Simulation summary

formula, symmetry, functional, remark, bulk over shear modulus, longitudinal sound speed [km/s], transverse sound speed [km/s], mean sound speed [km/s], Debye temperature [K], minimum lattice thermal conductivity [W/(m K)]
YAuGa₆, P4/mmm, r2SCAN, "metallic, and in good metals electrons carry most of the heat", 5.25, 3.73, 1.45, 1.65, 184, 0.52
BiOsSe, P2₁/c, r2SCAN, -, 1.57, 4.42, 2.59, 2.87, 308, 0.69
Y2FeIrO7, Imma, r2SCAN+U, -, 2.18, 6.71, 3.58, 4.00, 522, 1.5
DyCoSi₂, Cmcm, r2SCAN, "metallic, and in good metals electrons carry most of the heat", 2.04, 5.57, 3.03, 3.38, 400, 1.0
FeCrTe₄, P2/m, r2SCAN+rVV10, "metallic, and in good metals electrons carry most of the heat", 2.87, 2.86, 1.39, 1.57, 158, 0.36
LiClO₄·H₂O, C2/c, r2SCAN, -, 1.65, 4.80, 2.78, 3.08, 425, 1.2
CrFe3P4, Pm, r2SCAN, "metallic, and in good metals electrons carry most of the heat", 1.22, 7.42, 4.64, 5.12, 671, 1.8
InGaSnO5, P2/m, r2SCAN, -, 2.43, 6.25, 3.23, 3.61, 459, 1.3
YRu₂Ga₂C, P4/mmm, r2SCAN, "metallic, and in good metals electrons carry most of the heat", 1.81, 6.13, 3.46, 3.85, 462, 1.2
K₂HfTeO₆, Fm3̄m, r2SCAN, -, 1.44, 7.36, 4.42, 4.89, 622, 1.6
C₁₆H₂₀N₈O₈Zn, P1̄, r2SCAN+rVV10, -, 2.41, 4.16, 2.15, 2.41, 341, 1.1
SrAg₆In₄, P6̄, r2SCAN, "metallic, and in good metals electrons carry most of the heat", 4.09, 3.30, 1.42, 1.60, 170, 0.43
V₂F₇, C2/c, r2SCAN+U, -, 1.41, 4.18, 2.52, 2.79, 342, 0.87
Y₂ScMg, P4/mmm, r2SCAN, "metallic, and in good metals electrons carry most of the heat", 1.83, 4.57, 2.57, 2.86, 279, 0.58
Sr₁₂Ti₈O₂₇, P1̄, r2SCAN+U, -, 1.73, 6.98, 3.99, 4.43, 556, 1.5
La₂Pd₆GeB, R3̄m, r2SCAN, "metallic, and in good metals electrons carry most of the heat", 3.22, 4.39, 2.06, 2.32, 261, 0.68